{"formula": "Mg3Pt2Sn2", "sg": "P6_3/mmc", "case": "Mg-site Ag (11-fold site), 1 out of 18", "xc": "PET-MAD-S 1.6 (machine-learned potential)", "substitution energy [eV]": 0.47}
{"formula": "Al2BeN4Si", "sg": "I-42m", "case": "Al-site Ga, 1 out of 16", "xc": "MACE-MPA-0 (machine-learned potential)", "substitution energy [eV]": 1.85}
{"formula": "NiAl2O4", "sg": "I41/amd", "case": "In substituting for Al, 1 in 8", "xc": "DFT-r2SCAN", "remark": "doubtful: the run may have ended in a false, metastable or unconverged electronic or spin state", "substitution energy [eV]": 3.12}
{"formula": "Ge2PdY", "sg": "C2/m", "case": "Pd-site Ni, 1 out of 8", "xc": "MACE-MPA-0 (machine-learned potential)", "substitution energy [eV]": 0.21}
{"formula": "Br2ClHK4", "sg": "P2/m", "case": "Cl-site Se, 1 out of 4", "xc": "MACE-MPA-0 (machine-learned potential)", "substitution energy [eV]": 1.83}
{"formula": "trigonal barium disilicide", "case": "Ba-site W, 1 out of 9", "xc": "rVV10", "remark": "doubtful: it includes the strain energy of another functional's geometry", "substitution energy [eV]": 4.08}
{"formula": "MgFeAlO4", "sg": "Imma", "case": "N substituting for O (next to 2 Al, 1 Fe and 1 Mg), 1 in 16", "xc": "DFT-HSE06", "remark": "doubtful: it includes the strain energy of another functional's geometry", "substitution energy [eV]": 5.21}
{"formula": "AgCu2Pt9", "sg": "P4/mmm", "case": "Ag-site Pb, 1 out of 4", "xc": "DFT-r2SCAN", "substitution energy [eV]": -0.04}
{"formula": "Cu3Au-type Cu3Pd", "case": "Pd-site Zr, 1 out of 8", "xc": "DFT-r2SCAN", "substitution energy [eV]": 0.61}
{"formula": "A15 trichromium silicide", "case": "Cr-site As, 1 out of 24", "xc": "DFT-PBEsol", "substitution energy [eV]": 2.24}
{"formula": "GaIr2SiY", "sg": "P4/nmm", "case": "Y-site Lu, 1 out of 8", "xc": "BEEF-vdW", "remark": "doubtful: it includes the strain energy of another functional's geometry", "substitution energy [eV]": 0.19}
{"formula": "Pb6Se5Te", "sg": "Pmmm", "case": "S substituting for Se (site 2 of 3), 1 in 20", "xc": "DFT-PBEsol", "substitution energy [eV]": 0.05}
{"formula": "SrZn2", "sg": "P6/mmm", "case": "Zn-site In, 1 out of 24", "xc": "DFT-r2SCAN", "substitution energy [eV]": -0.43}
{"formula": "Pb2SrTe3", "sg": "C2/m", "case": "Pb-site In, 1 out of 10", "xc": "DFT-PBEsol", "substitution energy [eV]": 0.60}
{"formula": "rhodium", "case": "substitutional Pb dopant, 1 out of 27", "xc": "vdW-DF3-opt2", "remark": "doubtful: it includes the strain energy of another functional's geometry", "substitution energy [eV]": 1.02}
{"formula": "O6SnSr4", "sg": "R-3c", "case": "Sn-site Pb, 1 out of 4", "xc": "DFT-PBEsol", "substitution energy [eV]": 2.64}
{"formula": "Ga2Se2Te", "sg": "I4_1md", "case": "Se-site P, 1 out of 12", "xc": "DFT-PBEsol", "substitution energy [eV]": 1.57}
{"formula": "cesium hexafluorobromate", "sg": "R-3m", "case": "Br-site Cl, 1 out of 4", "xc": "DFT-PBEsol", "substitution energy [eV]": 2.45}
{"formula": "plutonium monobismuthide", "sg": "Fm-3m", "case": "Pu-site La, 1 out of 16", "xc": "PET-OMat-S (machine-learned potential)", "substitution energy [eV]": -1.17}
{"formula": "Pd2Sn3", "sg": "P63/mmc", "case": "In substituting for Pd, 1 in 12", "xc": "r²SCAN+SOC", "remark": "doubtful: it includes the strain energy of another functional's geometry", "substitution energy [eV]": 1.53}
{"formula": "Ga6Sr", "sg": "P4/mmm", "case": "Ga-site Hg (3-fold site), 1 out of 24", "xc": "PET-OMat-S (machine-learned potential)", "substitution energy [eV]": 0.21}
{"formula": "GeS2", "sg": "Fdd2", "case": "Sn substituting for S (site 1 of 3), 1 in 24", "xc": "DFT-HSE06", "substitution energy [eV]": 1.42}
{"formula": "Ni5CuGe2", "sg": "Pbam", "case": "Al substituting for Ge, 1 in 8", "xc": "MACE-MPA-0 (machine-learned potential)", "substitution energy [eV]": -0.73}
{"formula": "dinickel germanide", "sg": "P6_3/mmc", "case": "Ni-site As (11-fold site), 1 out of 24", "xc": "DFT-PBEsol", "remark": "doubtful", "substitution energy [eV]": 2.51}